According to DFT (r2SCAN), Y_i in amorphous In₂O₃ (q = +3 e, averaged over the simulation cells) (remark: a learned potential made the glass) has a Bader atomic charge of Y at the migration starting point of 2.25 e, a net spin moment at the initial site of the migration path of 0.0 Bohr magnetons, a d_min(Y–X), X = any atom, migration initial state of 2.23 Å and a strain energy of the amorphous host at the initial state of the hop of 6.05 eV. At the DFT (r2SCAN) level, vacancy-assisted Y migration in Cu (space group #225) (substitutional on the Cu site, paired with V_Cu) shows a net Bader charge of the Y atom in the transition state of 1.57 e, a local magnetic moment on Y in the transition state of 0 Bohr magnetons, a defect relaxation volume in the saddle-point configuration of 13.7 Å3 and a minimum Y-Cu distance at the transition state of 2.62 Å. According to r2SCAN on r2SCAN+rVV10 geometries, a surface Y atom (bonded to 5 O, and to O of the adsorbate; 1.5 Å below the adsorbate-free surface's top heavy atom) beside reacted HCOOH (split into CHO2 (on Y) and H (on O)) on bixbyite-phase Y₂O₃(111) after hydroxylation, with 3.1 OH/nm² in bridging positions (surface coverage 0.52 nm⁻²) (remark: other products may be lower) has a ground-state partial charge on Y from Bader analysis of 2.22 e and a final-state partial charge on Y from Bader analysis, including the charge of the core hole of 2.52 e. According to DFT (r2SCAN), an interstitial Y atom in a-SiO₂ with an OH:Si ratio of 1:6 (q = +1 e, averaged over the simulation cells) (remark: the glass is a bond-switching model; a saddle is unconfirmed) has an Y Bader charge, transition-state configuration of migration of 2.24 e, a total magnetic moment at the transition state of migration of 0.0 Bohr magnetons, a minimum Y–neighbour separation at the saddle point of the migration path of 1.95 Å and a network deformation energy of the glass in the activated state of the diffusion hop of 9.63 eV. At the DFT (r2SCAN) level, substitutional Y on the Ti site in Ti₂CN (space group #141) (alloy with ordered site occupancies) shows a partial charge on yttrium from Bader analysis of 1.77 e, a local magnetic moment on Y of 0 Bohr magnetons, a relaxation volume ΔV_rel of 10.3 Å3, a shortest yttrium-nitrogen distance of 2.24 Å and a shortest yttrium-carbon distance of 2.26 Å.